According to DFT (r2SCAN), LiNbO3-type LiOsO3 (R3c, #161) has a spontaneous polarization of 26.2 μC/cm², an upper-bound estimate of the polarization reversal barrier Eb of 6.7 meV per atom, an upper bound on the polar well depth of 6.7 meV per atom, an upper bound on the ideal switching field of 6.5 MV/cm and an E_nonpolar − E_polar of 6.7 meV per atom. According to r2SCAN with spin–orbit coupling, free holes in Ho2O2(SO4) (C2/c, #15) has a 600 K Seebeck coefficient when doped to 1e+18 carriers per cubic centimeter of 831 μV/K, a 600 K Seebeck coefficient when doped to 1e+19 carriers per cubic centimeter of 633 μV/K, a 600 K Seebeck coefficient when doped to 1e+20 carriers per cubic centimeter of 434 μV/K and a 600 K Seebeck coefficient when doped to 1e+21 carriers per cubic centimeter of 234 μV/K.